{"compound": "gas-phase oxidative addition Ir(EtCp)(CO) + CH3OH → IrH(CH3O)(EtCp)(CO)", "method": "PW6B95-D3(BJ)//ωB97X-D3(BJ)", "remark": "the same calculation in ωB97M-V missed its lab check on transition metals' reaction enthalpies; strong spin-orbit coupling is left out", "reaction enthalpy ΔHr (298 K) [kJ/mol]": -140.7}
{"compound": "protolytic elimination of HBr from TaBr₃Cl₂ + HCl to form TaBr₂Cl₃ in the gas phase", "method": "PW6B95-D3(BJ)//ωB97X-D3(BJ)", "remark": "the same calculation in ωB97M-V missed its lab check on transition metals' reaction enthalpies", "reaction enthalpy ΔHr (298 K) [kJ/mol]": -0.3}
{"compound": "the gas-phase protolysis Ni(dmap)2 + N2H4 → Ni(NH2NH)(dmap) + Hdmap", "system": "Hdmap: 1-dimethylamino-2-propanol, dmap: 1-dimethylamino-2-propoxide", "method": "r2SCAN-D4//ωB97X-D3(BJ) (ωB97X-V for some structures)", "remark": "the same calculation in ωB97M-V missed its lab check on transition metals' reaction enthalpies", "reaction enthalpy ΔHr (298 K) [kJ/mol]": 71.3}
{"compound": "protolytic elimination of HF from GaH₂F + H₂ to form GaH₃ in the gas phase", "method": "ωB97M-V//ωB97X-D3(BJ)", "reaction enthalpy ΔHr (298 K) [kJ/mol]": 89.5, "ΔG_rxn (100 °C, 1 bar) [kJ/mol]": 86.4, "ΔG_rxn (200 °C, 1 bar) [kJ/mol]": 85.9, "ΔG_rxn (300 °C, 1 bar) [kJ/mol]": 85.4, "ΔG_rxn (400 °C, 1 bar) [kJ/mol]": 85.1}
{"compound": "bimolecular oxidative-addition reaction between Pt(CH₃)₂(g) and HF(g) producing PtH(CH₃)₂F(g)", "method": "ωB97M-V//ωB97X-D3(BJ)", "remark": "this method missed its lab check on transition metals' reaction enthalpies", "reaction enthalpy ΔHr (298 K) [kJ/mol]": -23.0, "ΔG_rxn (100 °C, 1 bar) [kJ/mol]": 25.3, "ΔG_rxn (200 °C, 1 bar) [kJ/mol]": 38.6, "ΔG_rxn (300 °C, 1 bar) [kJ/mol]": 52.0, "ΔG_rxn (400 °C, 1 bar) [kJ/mol]": 65.3}
{"compound": "gas-phase oxidative addition Ru(cymene) + CH3OH → RuH(cymene)(CH3O)", "system": "cymene: p-cymene", "method": "r2SCAN-D4//ωB97X-D3(BJ) (ωB97X-V for some structures)", "remark": "the same calculation in ωB97M-V missed its lab check on transition metals' reaction enthalpies", "reaction enthalpy ΔHr (298 K) [kJ/mol]": -199.1}
{"compound": "exchange reaction MoF₅(g) + TiCl₄(g) → MoClF₄(g) + TiCl₃F(g)", "method": "ωB97M-V//ωB97X-D3(BJ)", "remark": "not checked against measurements", "reaction enthalpy ΔHr (298 K) [kJ/mol]": -27.6, "ΔG_rxn (100 °C, 1 bar) [kJ/mol]": -30.0, "ΔG_rxn (200 °C, 1 bar) [kJ/mol]": -31.1, "ΔG_rxn (300 °C, 1 bar) [kJ/mol]": -32.3, "ΔG_rxn (400 °C, 1 bar) [kJ/mol]": -33.6}
{"compound": "gas-phase reaction between Sc(N(CH₃)₂)3 and BH₃ that forms ScH(N(CH₃)₂)2 and BH₂N(CH₃)₂", "method": "ωB97M-V//ωB97X-D3(BJ)", "remark": "not checked against measurements", "reaction enthalpy ΔHr (298 K) [kJ/mol]": -72.5, "ΔG_rxn (100 °C, 1 bar) [kJ/mol]": -78.1, "ΔG_rxn (200 °C, 1 bar) [kJ/mol]": -80.4, "ΔG_rxn (300 °C, 1 bar) [kJ/mol]": -82.9, "ΔG_rxn (400 °C, 1 bar) [kJ/mol]": -85.4}
{"compound": "the gas-phase protolysis RuOF4 + CH3OH → RuO(CH3O)F3 + HF", "method": "CCSD(T)//ωB97X-D3(BJ)", "remark": "the same calculation in ωB97M-V missed its lab check on transition metals' reaction enthalpies", "reaction enthalpy ΔHr (298 K) [kJ/mol]": -65.2}
{"compound": "protolysis of CpRh(CO)2 by CH₃SH in the gas phase, giving Rh(CH₃S)(CO)₂ and cyclopentadiene", "method": "PBE0-D3(BJ)//ωB97X-D3(BJ)", "remark": "the same calculation in ωB97M-V missed its lab check on transition metals' reaction enthalpies", "reaction enthalpy ΔHr (298 K) [kJ/mol]": 99.6}
{"compound": "the gas-phase insertion GeCl4 + GeH2 → GeH2ClGeCl3", "method": "ωB97M-V//ωB97X-D3(BJ)", "reaction enthalpy ΔHr (298 K) [kJ/mol]": -191.8, "ΔG_rxn (100 °C, 1 bar) [kJ/mol]": -140.1, "ΔG_rxn (200 °C, 1 bar) [kJ/mol]": -125.2, "ΔG_rxn (300 °C, 1 bar) [kJ/mol]": -110.3, "ΔG_rxn (400 °C, 1 bar) [kJ/mol]": -95.5}
{"compound": "gas-phase oxidative addition NbHCp2 + SiH2Cl2 → NbH(SiH2Cl)Cp2Cl", "method": "PW6B95-D3(BJ)//ωB97X-D3(BJ)", "remark": "the same calculation in ωB97M-V missed its lab check on transition metals' reaction enthalpies; an atom bridges the metal and another atom in the product", "reaction enthalpy ΔHr (298 K) [kJ/mol]": -147.4}
{"compound": "the gas-phase ligand exchange SiH2(OCH3)2 + SiH4 → SiH3OCH3 + SiH3OCH3", "method": "PW6B95-D3(BJ)//ωB97X-D3(BJ)", "remark": "not checked against measurements", "reaction enthalpy ΔHr (298 K) [kJ/mol]": 29.4}
{"compound": "gas-phase protolysis Cu(P(CH3)3)Cp + CH3OH → Cu(P(CH3)3)(CH3O) + CpH", "method": "PW6B95-D3(BJ)//ωB97X-D3(BJ)", "remark": "the same calculation in ωB97M-V missed its lab check on transition metals' reaction enthalpies", "reaction enthalpy ΔHr (298 K) [kJ/mol]": 86.4}
{"compound": "exchange reaction NbH₃Cl₂(g) + BH₃(g) → NbH₄Cl(g) + BH₂Cl(g)", "method": "r2SCAN-D4//ωB97X-D3(BJ)", "remark": "not checked against measurements", "reaction enthalpy ΔHr (298 K) [kJ/mol]": 115.0}
{"compound": "silylation channel of the gas-phase GeCl₄ + Si₂Cl₆ reaction leading to GeCl₃SiCl₃ + SiCl₄", "method": "PBE0-D3(BJ)//ωB97X-D3(BJ)", "remark": "not checked against measurements", "reaction enthalpy ΔHr (298 K) [kJ/mol]": -40.9}
{"compound": "exchange reaction TaHBr₄(g) + AlH₃(g) → TaH₂Br₃(g) + AlH₂Br(g)", "method": "PW6B95-D3(BJ)//ωB97X-D3(BJ)", "remark": "not checked against measurements", "reaction enthalpy ΔHr (298 K) [kJ/mol]": -15.8}
{"compound": "the gas-phase ligand exchange TaH3Cp2 + SiH3N(CH3)2 → TaH2(N(CH3)2)Cp2 + SiH4", "method": "PBE0-D3(BJ)//ωB97X-D3(BJ)", "remark": "not checked against measurements", "reaction enthalpy ΔHr (298 K) [kJ/mol]": 64.9}
{"compound": "abstraction reaction AlH(CH₃)₂ + O → AlH(CH₂)(CH₃) + OH in the gas phase", "method": "CCSD(T)//ωB97X-D3(BJ)", "reaction enthalpy ΔHr (298 K) [kJ/mol]": -17.2}
{"compound": "protolytic elimination of HI from Ti(OH)I₃ + H₂O to form Ti(OH)₂I₂ in the gas phase", "method": "r2SCAN-D4//ωB97X-D3(BJ)", "remark": "the same calculation in ωB97M-V missed its lab check on transition metals' reaction enthalpies; a structure keeps a stray imaginary mode", "reaction enthalpy ΔHr (298 K) [kJ/mol]": 1.6}
{"compound": "exchange reaction HfH₃F(g) + BH₃(g) → HfH₄(g) + BH₂F(g)", "method": "PW6B95-D3(BJ)//ωB97X-D3(BJ)", "remark": "not checked against measurements", "reaction enthalpy ΔHr (298 K) [kJ/mol]": 100.1}
{"compound": "protolytic elimination of CH₄ from AlH(CH₃)(OH) + H₂O to form AlH(OH)₂ in the gas phase", "method": "ωB97M-V//ωB97X-D3(BJ)", "reaction enthalpy ΔHr (298 K) [kJ/mol]": -138.9, "ΔG_rxn (100 °C, 1 bar) [kJ/mol]": -132.3, "ΔG_rxn (200 °C, 1 bar) [kJ/mol]": -130.8, "ΔG_rxn (300 °C, 1 bar) [kJ/mol]": -129.3, "ΔG_rxn (400 °C, 1 bar) [kJ/mol]": -127.7}
{"compound": "protolytic elimination of HF from SiF(OCH₃)₃ + CH₃OH to form Si(OCH₃)₄ in the gas phase", "method": "PW6B95-D3(BJ)//ωB97X-D3(BJ)", "reaction enthalpy ΔHr (298 K) [kJ/mol]": 38.5}
{"compound": "insertion reaction BBr₃ + GeH₂ → BBr₂GeH₂Br in the gas phase", "method": "r2SCAN-D4//ωB97X-D3(BJ)", "reaction enthalpy ΔHr (298 K) [kJ/mol]": -183.8}